Calculated properties

PBEsol gives Hf₂Zr₂CrN₅ (Immm, No. 71) (ISPIN = 1) a density of electronic states g(E) within roughly 0.4 eV on either side of the Fermi level of 0.555 states/eV per atom and an E − E(FM start) of 439.9 meV per Cr atom.
HSE06 predicts that InGeP (R3m) has a density of electronic states g(E) within roughly 0.2 eV on either side of the Fermi level of 0.266 states/eV per atom and an average band velocity magnitude at EF of 8.772 10⁵ m/s.
r2SCAN predicts that carbon diselenide (CSe₂) (P4₂/mnm, No. 136) (P = 0.5 GPa, starting from P41212) (remark: doubtful: it includes the strain energy of another functional's geometry) has an enthalpy relative to the Cmce phase of 12.58 meV per atom.
PBEsol gives NbCo₃ (I4/mmm, No. 139) (3 GPa) a volumetric change of -1.237 %.
r2SCAN predicts that plutonium disilicide (PuSi₂) (P6/mmm, No. 191) (remark: not the ground state; doubtful: the cell isn't fully relaxed; without LO-TO splitting) has a top zone-centre optical mode of 424 cm^-1.
G0W0+BSE predicts that H4NiO2I2 (Pmna) (at 2.5 GPa) has a binding energy Eb of the lowest-energy direct exciton of 2.618 eV.
r²SCAN+rVV10 gives CdMg₄S₂Se₃ (Imm2, No. 44) a CBM effective mass of 0.24 m₀.
r2SCAN gives Ba₂Zr₂O₅ (P4/mmm, No. 123) a formation energy per atom of -3.29 eV atom⁻¹.
rVV10 gives C₁₆H₂₄Br₄CuN₂ (C2, No. 5) a Voigt–Reuss–Hill shear modulus of 4.78 GPa, a VRH-averaged elastic modulus E of 12.63 GPa, a maximum site-projected spin moment of 0.428 Bohr magnetons and a ν (Hill average) of 0.322.
HSE06 gives Ru7Co (Fm-3m) (+0.8% biaxial strain in the (001) plane) a calculated electronic band gap of 0.00 eV.
r2SCAN predicts that Ti₅N₄ (I4/m, No. 87) has a density of electronic states g(E) within roughly 0.2 eV on either side of the Fermi level of 0.536 states/eV per atom.
mTASK predicts that Sr₂CN₂Cl₂ (P3̄m1, No. 164) (remark: doubtful) has a harmonic mean of the directional hole effective masses of 6.670 m₀.
rVV10 gives Mg₆FeS₆O₂ (I4/mmm, No. 139) a maximum site-projected spin moment of 1.826 Bohr magnetons.
HSE06 gives Hf₄PbSe₈Te₂ (P3m1, No. 156) a density of electronic states g(E) within roughly 0.4 eV on either side of the Fermi level of 0.064 states/eV per atom.
PBEsol predicts that Ta₈Ru (I4/mmm, No. 139) (biaxial ε∥ = -1.5%, (100) plane) has a V/N of 16.9 A^3/atom.
LDA+U predicts that MnRhCl₆ (C2, No. 5) (↑↑↓ spin order) has a maximum site-projected spin moment of 3.916 Bohr magnetons and a relative total energy (ferromagnetic start = 0) of 2.642 meV per Mn atom.
OFR2 gives YCo₂P₂ (P4/nmm, No. 129) (at the lattice parameters of YRh₂P₂) a magnetization M of 0.16 Bohr magnetons per atom.
r2SCAN predicts that Fe₆GaIn (P4/mmm, No. 123) (at the lattice parameters of Fe₆GaAl) has a magnetization M of 1.80 Bohr magnetons per atom.
PBEsol+DMFT predicts that V₂PdAuS₄ (P312, No. 149) has a calculated electronic band gap of 0.00 eV.
PBEsol predicts that CoNi2Cu3Sn6 (P3m1) (on the lattice of CoAu2Cu3Sn6) has a density of electronic states g(E) within roughly 0.4 eV on either side of the Fermi level of 0.575 states/eV per atom.
PBEsol+DMFT predicts that Cs₃MnCl₅ (I4/mcm, No. 140) has a largest screened d-shell local moment in the paramagnetic phase of 4.838 Bohr magnetons and a max. d-shell μ_inst of 4.854 Bohr magnetons.
PET-OMAD-S (machine-learned potential) predicts that InGa3Al2N6 (C222) (-2% biaxial strain in the (001) plane) has a strain energy per atom of 7.161 meV per atom and an average in-plane stress (σxx + σyy)/2 (tensile > 0) of -5.008 GPa.
MS2 predicts that TiCo₂PtSi₅ (P3m1, No. 156) has a calculated electronic band gap of 0.00 eV.
HSE06 predicts that Si₂H₂Cl₄ (P2₁/c, No. 14) (uniaxial strain ∥ [001]: +1%) has a calculated electronic band gap of 5.80 eV.
r²SCAN+rVV10 gives Ta₅WV₄ (P4/mmm, No. 123) a formation energy per atom of 0.01 eV atom⁻¹.
r2SCAN predicts that NiGaSe₂ (Fdd2, No. 43) has a lattice constant a of 7.797 angstrom, a lattice parameter b of 7.804 angstrom, a unit cell dimension c of 10.98 angstrom, a mass density of 5.693 g/cm3 and a mean nearest-neighbor separation of 2.350 angstrom.
LDA gives Au₃Ag₄ (I4/mmm, No. 139) (remark: doubtful: it includes the strain energy of another functional's geometry) a formation energy per atom of 0.03 eV atom⁻¹.
HSE06 predicts that Ba₃Sr₃Ir₃Al₂Ga (Cm, No. 8) (uniaxial strain ∥ [010]: -0.8%) has a density of electronic states g(E) within roughly 0.4 eV on either side of the Fermi level of 0.651 states/eV per atom, a strain energy per atom of 0.320 meV per atom and an applied uniaxial stress (σ > 0 for tension) of -0.339 GPa.
LDA gives IrPtNi₄Al₆ (I4mm, No. 107) a density of electronic states g(E) within roughly 0.4 eV on either side of the Fermi level of 0.428 states/eV per atom.
N12 predicts that HfCoGa₂ (Cmcm, No. 63) has a density of electronic states g(E) within roughly 0.2 eV on either side of the Fermi level of 0.474 states/eV per atom.
r²SCAN+D3(BJ) predicts that C₆H₁₆B₂Cl₄N₂ (P1̄, No. 2) (biaxial ε∥ = +3%, (001) plane) has a strain energy per atom of 1.113 meV per atom and an average in-plane stress (σxx + σyy)/2 (tensile > 0) of 0.514 GPa.
PBEsol predicts that GaInS2 (R-3m) has a V/N of 20.2 A^3/atom.